Simulation summary

crystal & method & remark & rate per path of descending the step by a hop (25 °C) [s⁻¹] & rate per path of descending the step by a hop (100 °C) [s⁻¹] & rate per path of descending the step by a hop (250 °C) [s⁻¹] & rate per path of descending the step by a hop (400 °C) [s⁻¹] \\
\hline
Au adatom at a close-packed step edge on Au(100) & transition-state theory on PBEsol with r2SCAN+rVV10's prefactor & the same calculation in r2SCAN+rVV10 missed its lab check on barriers & 0.033 & 20 & 29000 & 1.6e+06 \\
isolated Cu adatom at the B-type step (triangular microfacet) on Ni(111) & transition-state theory on RPBE & the same calculation in r2SCAN+rVV10 missed its lab check on barriers & 5200 & 270000 & 2.5e+07 & 3e+08 \\